Computed values

- BaCF [C2/m, #12], +4.5% [100]/[010] shear strain: N12 strain energy per atom 2.889 meV per atom, stress in shear 0.971 GPa
- CdHg3Zn4Se8 [P3m1, #156], under biaxial strain of +0.8% in the (10-10) plane: GGA-PBEsol strain energy per atom 0.836 meV per atom, mean in-plane normal stress in the tension-positive convention 0.664 GPa
- sodium antimony disulfide [C2/m, #12], (001) plane strained biaxially by +3%, remaining dimensions unchanged: GGA-PBEsol (remark: doubtful) strain energy per atom 12.21 meV per atom
- NiCuAl4 [P3m1, #156], under biaxial strain of -1% in the (10-10) plane: GGA-PBEsol (remark: doubtful) strain energy per atom 1.807 meV per atom